Simulation summary

When neutral V_N (next to 3 Hf and 3 Ti) in HfTi₂N₃ (P-3m1, #164) (24-site supercell, all Δμ = 0 relative to the elemental phases) is calculated with PBE, the formation energy is 3.0 eV.

When Zn_Li (site 2 of 2) in Li₄GeSiS₆ (Cm, #8) (1/12 substitution) is calculated with PBE, the substitution energy is 1.8 eV.

We ran PET-OMat-S (machine-learned potential) on Ce2TeI2 (R-3m) (remark: doubtful: it includes the strain energy of another functional's geometry) and found that its formation energy is -1.4 eV/atom.

We ran PBE on AgTe₃ (Im-3m, #229) (remark: doubtful: it includes the strain energy of another functional's geometry) and found that its formation energy is 0.0 eV/atom.

When TaNb₂C₃ (001) (I4/mmm, #139) (slab thickness = 6.7 Å) is calculated with PBE, the work function is 3.4 eV.

We ran LDA on Pb₂Ge₂S₃Te₃ (Cm, #8) and found that its theoretical band gap is 0.0 eV.

When In₄Ga₂PAs₅ (Cm, #8) is calculated with SevenNet-l3i5 (machine-learned potential), the elastic Debye temperature is 249.0 K.

When Au_Ni in Ni (nickel) (1/27 substitution) is calculated with WC, the density of states within about 0.4 eV of the Fermi level is 1.501 states/eV per atom, the spin polarisation near the Fermi level is -65.56 %, the net spin moment of the cell is 16.39 μB and the largest spin moment on one atom is 0.681 μB.

When HfTi3 (Pmmm) is calculated with PBE, the density of states within about 0.2 eV of the Fermi level is 1.680 states/eV per atom.

We ran SevenNet-l3i5 (machine-learned potential) on Ga₂PSb (Pmn2₁, #31) and found that its volume is 25 Å³/atom.

We ran PBE on a vanadium atom occupying a tantalum lattice site in TaFe₂ (Fd-3m, #227) (1/8 substitution) (remark: doubtful: it includes the strain energy of another functional's geometry) and found that its substitution energy is 0.6 eV.

When Se substituting for S in Ga2CS (R3m) (1 in 7) is calculated with PET-OMAD-S+D3(BJ) (machine-learned potential), the substitution energy is 0.7 eV.

When Al_Si in Zr₂SnSiO₈ (I-4m2, #119) (1/4 substitution) is calculated with PBE, the net spin moment of the cell is 0.995 μB and the largest spin moment on one atom is 0.125 μB.

We ran PBE+D3 on the (110) surface of rock-salt BaSe (Fm-3m) (4.7 Å film) and found that its electron affinity is 1.8 eV. In the lab, BaSe (cubic, Fm-3m) shows an electron affinity of 0.95 eV (298 K).

We ran PBE on Zn₂SiGeN₄ (P2₁, #4) and found that its static dielectric constant is 10.

When a (0001)-cut slab of Pt₂Ga₃ (approx. thickness 10 Å, In instead of the outermost Ga) is calculated with PBEsol, the mean distance to the nearest neighbour is 2.577 Å, the height between the outermost atoms is 9.284 Å and the distance from a replaced site to the nearest atom of the rest of the film is 2.720 Å.